Calculated properties

- O6 Pt1 Sr3 Zn1 in R-3c, n-type conduction: r2SCAN + spin-orbit coupling (remark: The electrons are so heavy that they may hop rather than move in bands, which the calculation assumes) thermopower S with 1e+18 carriers/cm³ at 600 K -872 μV/K, thermopower S with 1e+19 carriers/cm³ at 600 K -673 μV/K, thermopower S with 1e+20 carriers/cm³ at 600 K -475 μV/K, thermopower S with 1e+21 carriers/cm³ at 600 K -276 μV/K
- Al1 As3 Ba3 in Cmce: r2SCAN+rVV10 mean onsite force constant of the barium atoms 59 N/m, mean onsite force constant of the aluminum atoms 135 N/m, mean onsite force constant of the arsenic atoms 84 N/m
- D019 WIr3, for T = 300 K: r2SCAN cubic force at classical thermal amplitudes (% of harmonic) 13, % of heat-carrying phonon scattering from 4ph processes 19, off-diagonal contribution to lattice thermal conductivity in percent 1
- AgIrS2 in P21/m, electrons: r2SCAN + spin-orbit coupling (remark: The undoped crystal's own electrons and holes change the coefficient by 10 μV/K or more up to 10¹⁸ per cm³ at 900 K, and the second set's often at heavier doping and lower temperature too. Those values hang on the gap, and on giving electrons and holes the same relaxation time. r2SCAN usually makes a gap too narrow. HSE06 gives these bands a gap of 1.82 eV) highest power factor normalised by the relaxation time at 300 K 16 ×10¹⁰ W/(m K² s), highest power factor normalised by the relaxation time at 600 K 42 ×10¹⁰ W/(m K² s), highest power factor normalised by the relaxation time at 900 K 74 ×10¹⁰ W/(m K² s)
- bertrandite (Be4Si2O7(OH)2), n-type conduction: r2SCAN + spin-orbit coupling highest power factor normalised by the relaxation time at 300 K 3.0 ×10¹⁰ W/(m K² s), highest power factor normalised by the relaxation time at 600 K 8.4 ×10¹⁰ W/(m K² s), highest power factor normalised by the relaxation time at 900 K 15 ×10¹⁰ W/(m K² s)
- Cu2 Sb1 in P4/nmm: PBEsol + spin-orbit coupling median phonon energy weighted by contribution to the resistivity at 77 K 11 meV
- N1 Ta1 Ti1 in P3m1: r2SCAN shortest Ti–N bond length 2.10 Å, shortest Ta–N bond length 2.17 Å
- fergusonite YTaO4 in C2/c: r2SCAN mean onsite force constant of the yttrium atoms 217 N/m, mean onsite force constant of the tantalum atoms 621 N/m, mean onsite force constant of the oxygen atoms 234 N/m
- eta-TiNi3, hole carriers: r2SCAN + spin-orbit coupling (remark: The undoped crystal's own electrons and holes change the coefficient by 10 μV/K or more up to 10²¹ per cm³ at 300 K, up to 10²¹ at 600 K and up to 10²¹ at 900 K, and the second set's often at heavier doping and lower temperature too. Those values, of which some even have their sign reversed, hang on the overlap, and on giving electrons and holes the same relaxation time. HSE06 gives these bands no gap) thermopower S with 1e+18 carriers/cm³ at 300 K -2 μV/K, thermopower S with 1e+19 carriers/cm³ at 300 K -2 μV/K, thermopower S with 1e+20 carriers/cm³ at 300 K -2 μV/K, thermopower S with 1e+21 carriers/cm³ at 300 K 5 μV/K
- La2 Mn1 S6 Zr1 in P2_1/c: HSE06 high-frequency dielectric constant 7.20, refractive index n 2.68, birefringence Δn 0.096, R (below Eg) 0.209, high-frequency polarizability α∞ 36.5 Å³ per formula unit
- Cu2HgIn2S5 in Cm: r2SCAN shortest Cu–S bond length 2.29 Å, shortest In–S bond length 2.46 Å, shortest Hg–S bond length 2.49 Å
- TiAl3-type Pd3In in I4/mmm, at 600 K: r2SCAN (remark: metallic, and in good metals electrons carry most of the heat; by r2SCAN, their part is 170 W/(m K) at 300 K; the lattice part leaves out scattering by electrons, so may be too high) grain-interior phonon thermal conductivity parallel to a at 100 nm grain size 2.4 W/m·K, grain-interior phonon thermal conductivity parallel to b at 100 nm grain size 2.4 W/m·K, single-grain lattice thermal conductivity κl (c axis, 100 nm grain) 3.2 W/m·K
- Hf5Ge3 in P63/mcm: PBEsol + spin-orbit coupling superconducting Tc (mu* = 0.10) 0.00 K, superconducting Tc (mu* = 0.16) 0.00 K
- Mo2 V1 W1 in Fm-3m: r2SCAN unscreened plasma frequency 7.5 eV, rms electron speed at EF 0.85 ×10⁶ m/s, logarithmic average phonon frequency ω_log 24 meV, α²F(ω)/ω-weighted RMS phonon energy 26 meV, λ⟨ω²⟩ 160 meV², phonon energy at 50% of the integrated e-ph coupling strength λ 26 meV
- O8 Sr2 Ti3 in C2/m: r2SCAN frequency-pressure slope of the highest phonon mode 4.9 cm-1/GPa, mode Grüneisen parameter γ(ω_max) 0.93, smallest Gruneisen parameter of phonon modes at 50 cm-1 and above 0.71, bulk modulus (K) 130 GPa
- β-VO(SO4) in Pnma: r2SCAN+U frequency-pressure slope of the highest phonon mode 2.3 cm-1/GPa, mode Grüneisen parameter γ(ω_max) 0.10, smallest Gruneisen parameter of phonon modes at 50 cm-1 and above -4.6, bulk modulus (K) 53 GPa